Pd2GeO6 (C2/m), isolated sheet, 1 monolayer
functional: DFT (PBEsol)
remark: doubtful: it includes the strain energy of another functional's geometry
E_f: -0.88 eV/atom

Ni2Cu (I41/amd)
functional: r2SCAN meta-GGA
E_f: 0.06 eV/atom

Pt2Co2SiGe (P4mm)
functional: DFT (PBEsol)
E_f: -0.44 eV/atom

LuMoN3 (R3c)
functional: HSE06 hybrid DFT
E_f: -0.88 eV/atom

BeGeN2 (Pna21)
functional: PET-MAD-S 1.6 (machine-learned potential)
E_f: -0.79 eV/atom

GaAl3Mg4S10 (Cm)
functional: MACE-MPA-0+D3(BJ) (machine-learned potential)
E_f: -1.30 eV/atom

SnSi8C (Cm)
functional: r2SCAN meta-GGA
E_f: 0.20 eV/atom

ordered WSe0.5Te1.5 (Pmc21), isolated sheet, 1 monolayer
functional: HSE06 hybrid DFT
remark: doubtful: it includes the strain energy of another functional's geometry
E_f: -0.24 eV/atom

Ga2Zr3Hf3O2 (Cm)
functional: DFT (PBEsol)
E_f: -1.40 eV/atom

Au3Ba6SbAs2 (Immm)
functional: r2SCAN+D4
E_f: -1.11 eV/atom

In2Sc2YN5 (I4/mmm)
functional: PET-OMAD-S (machine-learned potential)
E_f: -1.09 eV/atom

In2TlRbI2Cl2 (P2/m)
functional: optB88-vdW
E_f: -1.20 eV/atom

BiSnSbTe4 (P2/m), isolated sheet, 1 monolayer
functional: SG4
remark: doubtful: it includes the strain energy of another functional's geometry
E_f: -0.19 eV/atom

In2Ag2SeTe3 (C2)
functional: MACE-MPA-0 (machine-learned potential)
E_f: -0.35 eV/atom

Mn2TiCrZr2 (Cmcm)
functional: DFT (PBEsol)
E_f: -0.14 eV/atom

Bi5SbS2Te7 (Cm)
functional: MACE-MPA-0+D3(BJ) (machine-learned potential)
E_f: -0.26 eV/atom

PbThBr6 (P-31c)
functional: r2SCAN+rVV10
E_f: -1.82 eV/atom

Al3AgTa2 (P63/mmc)
functional: r2SCAN+SOC
remark: doubtful: it includes the strain energy of another functional's geometry
E_f: -0.28 eV/atom

YInO3 (Pnma)
functional: MACE-MPA-0 (machine-learned potential)
E_f: -2.67 eV/atom

La2Ni2Ga (Cmmm)
functional: PET-OMat-S (machine-learned potential)
E_f: -0.46 eV/atom

Cd9YCe2 (Immm)
functional: r2SCAN meta-GGA
remark: doubtful: it includes the strain energy of another functional's geometry
E_f: -0.30 eV/atom

PdMnTe2 (R3m)
functional: rVV10
E_f: -0.15 eV/atom

ordered HfS0.2Se1.8 (Cm)
functional: rev-vdW-DF2
E_f: -1.38 eV/atom

In2PdZr (P4/mmm)
functional: r2SCAN meta-GGA
E_f: -0.53 eV/atom